{"formula": "Ba2Cu5Si2", "sg": "C2/m", "case": "(001) face", "xc": "r²SCAN", "work function [eV]": 2.01}
{"formula": "Mn2Fe6GeAs7", "sg": "Pm", "case": "(101) face", "xc": "RPBE", "DFT-RPBE adsorption energy E_ads of H [eV]": -0.13, "DFT-RPBE adsorption energy E_ads of S [eV]": -0.86, "hydrogen adsorption energy minus sulfur adsorption energy calculated with the RPBE functional [eV]": 0.73}
{"formula": "Nb3PdPt6Au2", "sg": "Cm", "xc": "r²SCAN", "average volume per atom [Å³ per atom]": 16.0}
{"formula": "Mn3ScN4", "sg": "I4/mmm", "xc": "r²SCAN", "remark": "the magnetic order is undecided", "total magnetic moment per atom [μ_B/atom]": 0.54}